Simulation summary

Nb₃VGa₂C₂ (P3m1), substitutional Ge impurity at the Ga site (next to 6 Ga, 3 Nb and 3 V), 1 in every 8 substituted by GGA-PBEsol -> N(E) within ~0.4 eV of E_F 0.460 states/eV per atom
Nb₁₀Ga₆C (P-31m), substitutional Sn impurity at the Ga site, 1 in every 12 substituted by GGA-PBEsol -> N(E) within ~0.4 eV of E_F 0.530 states/eV per atom
Ca2Mg10AlGa3 (C2) by HSE -> N(E) within ~0.4 eV of E_F 0.315 states/eV per atom
Pd₃Se (Cmcm), substitutional Br impurity at the Se site, 1 in every 8 substituted by GGA-PBEsol -> N(E) within ~0.4 eV of E_F 0.592 states/eV per atom
YCo2Si2 (I4/mmm), Fe substituting for Co, 10% Fe by r²SCAN+rVV10 -> N(E) within ~0.4 eV of E_F 0.480 states/eV per atom
HfTaC2 (R-3m), neutral Ta vacancy, 28-atom cell by WC -> N(E) within ~0.4 eV of E_F 0.238 states/eV per atom
MoTiTe4 (P-6m2) by r²SCAN -> N(E) within ~0.4 eV of E_F 0.310 states/eV per atom
CaLa3Se4 (Cmmm) by TM -> N(E) within ~0.4 eV of E_F 0.512 states/eV per atom
Sc2PdAg (P4/mmm), neutral Sc-on-Ag antisite, 32-atom cell by GGA-PBEsol (remark: doubtful: the average over energy may be far from the value at the Fermi level itself, and can even change the other way) -> N(E) within ~0.4 eV of E_F 0.928 states/eV per atom
Pd₅Zn (P-62m) by r²SCAN -> N(E) within ~0.4 eV of E_F 1.218 states/eV per atom
MnFe9Co2 (P4/mmm), Cr substituting for Fe (site 4 of 4), 1 in 18 by r²SCAN (remark: doubtful) -> N(E) within ~0.4 eV of E_F 0.569 states/eV per atom, degree of spin polarisation around E_F -13.45 %, total spin moment per cell 52.88 μ_B, largest local magnetic moment (spin contribution) 2.747 μ_B
Ge₅Si₄C (Cm), neutral Si-site vacancy (site 3 of 4), calculated in a cell of 30 atoms by BEEF-vdW -> N(E) within ~0.4 eV of E_F 0.271 states/eV per atom
K₂NbCl₆ (P4/mnc), neutral Cl-site vacancy (1-fold site), calculated in a cell of 36 atoms by GGA-PBEsol -> N(E) within ~0.4 eV of E_F 0.790 states/eV per atom
orthorhombic Cu₂GeSe₃, substitutional Si impurity at the Se site (next to 2 Cu and 2 Ge), 1 in every 15 substituted by GGA-PBEsol (remark: doubtful: it relaxed to a cell whose proportions differ from the given one's by over 8%) -> N(E) within ~0.4 eV of E_F 0.269 states/eV per atom
PbO2 (Pnma), Cd substituting for Pb, 25% Cd by LDA (VWN) -> N(E) within ~0.4 eV of E_F 0.821 states/eV per atom
ScCoNiGa (F-43m), neutral Sc on the Co site, calculated in a cell of 32 atoms by r²SCAN+rVV10 -> N(E) within ~0.4 eV of E_F 0.335 states/eV per atom, degree of spin polarisation around E_F 57.21 %, total spin moment per cell 8.373 μ_B, largest local magnetic moment (spin contribution) 1.306 μ_B